DFT results

Q: What does DFT-r2SCAN give for YN [Fm3̄m] (same cell size and shape as ScN) (remark: doubtful: so small a gap may close between the k-points)?
A: The computed energy gap is 0.02 eV.

Q: What does DFT-PBE give for LiFeH4 [Cmmm]?
A: The total magnetic moment per atom is 0.28 Bohr magnetons per atom.

Task: estimate the DFT-PBEsol result for Pt₃PdSi₄ [Amm2] (uniaxially strained by +2% along [010], zero transverse strain).
Answer: computed energy gap 0.00 eV

Q: What does DFT-PBE give for SnCo₄P₁₀ [R3m]?
A: The lattice parameter a is 6.969 angstrom and the cell length c is 17.45 angstrom.

Task: estimate the rSCAN result for MoNiCuAl [Pmmm] (+1% biaxial strain in the (001) plane).
Answer: V/N 13.0 A^3/atom

Task: estimate the DFT-PBEsol result for YPO₄ [I4₁/amd] (same cell size and shape as ScPO₄).
Answer: lowest optical phonon frequency at Γ (imaginary shown as negative) -108.3 1/cm, average high-frequency dielectric constant 3.428, static refractive index n(0) averaged over directions 1.851 and extraordinary minus ordinary refractive index 0.081
As measured, unstrained YPO4 (I41/amd) has a refractive index of 1.72. As measured, unstrained YPO4 (xenotime, I41/amd) has a size of the birefringence of 0.095 (at 589 nm).

Q: What does PBE+D3(BJ) give for BiSb₃Se₂Te₄ [R3m] (+3% (0001) biaxial strain)?
A: The computed energy gap is 0.00 eV.

Task: estimate the DFT-PBEsol result for alpha-Ga2O3 [R-3c] (at 2 GPa).
Answer: computed minimum direct band gap 3.025 eV
Experimentally, Ga2O3 (α (corundum), R-3c) at ambient pressure has a smallest direct gap of 5.3 eV.

Task: estimate the PBE+D3(BJ) result for Li₂ClF [P4/mmm] (-1.5% axial strain in the [100] direction).
Answer: V/N 12.5 A^3/atom

Q: What does rev-vdW-DF2 give for PtSn₄Se₁₀ [P3̄m1]?
A: The enthalpy of formation is -0.35 eV per atom.

Task: estimate the DFT-r2SCAN result for B1 MgO (-2.4% (001) biaxial strain).
Answer: orientationally averaged effective hole mass (harmonic average) 0.947 m_0

Q: What does DFT-r2SCAN give for TiSnPb₂O₆ [P4mm]?
A: The CBM effective mass is 0.51 m_0.

Q: What does PBE+D3(BJ) give for GaHgTe₂ [P6̄m2]?
A: The V/N is 33.4 A^3/atom.

Q: What does PET-OMat-S (machine-learned potential) give for Sc2BN3 [C2/m]?
A: The V/N is 10.6 A^3/atom.

Q: What does DFT-PBE give for ZnAl₂O₄ spinel [Fd3̄m]?
A: The computed energy gap is 3.84 eV.

Task: estimate the DFT-PBE result for VTaN₂ [P6̄] (-1% (0001) biaxial strain).
Answer: lattice parameter a 5.039 angstrom, cell length c 5.712 angstrom, density 10.31 g cm⁻³, average distance from each atom to its closest neighbor 1.980 angstrom, minimum first-shell distance around V 1.905 angstrom and distance from V to its farthest first-shell neighbor 2.101 angstrom

Task: estimate the DFT-PBEsol result for Ag₄RbCsI₆ [Amm2] (+1.2% axial strain in the [010] direction).
Answer: V/N 38.0 A^3/atom

Task: estimate the DFT-PBEsol result for AgNiCo₂ [R3m].
Answer: c-axis unscreened plasma energy 5.420 eV, mean ρ_0 × λ over crystal directions 7.407 10⁻¹⁶ Ω m², in-plane ρ_0 × λ (⊥ c) 6.268 10⁻¹⁶ Ω m² and ρλ along the c-axis 11.64 10⁻¹⁶ Ω m²

Q: What does DFT-r2SCAN give for CSi₃ [Pmma]?
A: The mean density of states in a window of roughly ±0.2 eV centred on E_F is 0.071 states/eV per atom.

Task: estimate the PET-OMat-S+D3(BJ) (machine-learned potential) result for AlGa₄PAs₄ [Cm] (+0.75% (001) biaxial strain).
Answer: V/N 22.5 A^3/atom

Q: What does DFT-r2SCAN give for MgLi₇ [P6̄m2] (+2.4% (0001) biaxial strain) (remark: doubtful: the k-mesh, or the interpolation on it, may be too coarse)?
A: The E(ε) − E(0) is 2.615 meV/atom and the mean in-plane stress (negative in compression) is 0.682 GPa.

Q: What does vdW-DF-cx give for Ca₂SbNbTe₆ [P3̄m1] (remark: doubtful: it includes the strain energy of another functional's geometry)?
A: The enthalpy of formation is -0.42 eV per atom.

Q: What does PBE+D3(BJ) give for sphalerite ZnTe (+1.6% (001) biaxial strain)?
A: The E(ε) − E(0) is 2.752 meV/atom and the mean in-plane stress (negative in compression) is 0.943 GPa.

Task: estimate the DFT-r2SCAN result for SnMg₄SiO₈ [F4̄3m].
Answer: V/N 10.4 A^3/atom

Q: What does SevenNet-l3i5+D3(BJ) (machine-learned potential) give for ScAlO3 [R3] (R3 order with 71% unlike pairs)?
A: The incompressibility is 200 GPa.
In experiments on ScAlO3 (orthorhombic perovskite, Pnma), the bulk modulus is 218 GPa (298 K).

Q: What does DFT-PBEsol give for CdS [P6₃/mmc] (+1% axial strain in the [112̄0] direction) (remark: doubtful)?
A: The low-frequency dielectric constant is 30.3.
In experiments on unstrained CdS (hexagonal, P63mc), the static permittivity is 8.9 (single crystal).

Task: estimate the SevenNet-l3i5 (machine-learned potential) result for FeNiO2 [C2/m] (+0.5% uniaxial strain along [010]) (remark: doubtful: it relaxed to a cell whose proportions differ from the given one's by over 8%).
Answer: E(ε) − E(0) 0.138 meV/atom and σ (uniaxial, tension positive) 0.740 GPa

Task: estimate the DFT-PBEsol result for NbAlO₄ [Imm2].
Answer: V/N 16.8 A^3/atom

Task: estimate the DFT-PBEsol result for Ga₃ScN₄ [Pm3̄m] (+1.5% (110) biaxial strain).
Answer: V/N 10.2 A^3/atom

Q: What does DFT-PBEsol give for HgCdSSe [R3m] (-0.5% axial strain in the [0001] direction)?
A: The lowest optical phonon frequency at Γ (imaginary shown as negative) is 28.04 1/cm.

Q: What does PBE+D3(BJ) give for HfZrS3Se [P3m1] (-1% uniaxial strain along [0001])?
A: The mean lateral strain ε_lat is 0.062 %.

Task: estimate the DFT-PBE result for TiSi [Cmmm].
Answer: lattice parameter a 3.657 angstrom, b-axis length 4.181 angstrom, cell length c 3.811 angstrom, density 4.329 g cm⁻³, average distance from each atom to its closest neighbor 2.641 angstrom and minimum first-shell distance around Si 2.641 angstrom
As measured, TiSi (Pnma) has a density of 4.21 g/cm³ (X-ray).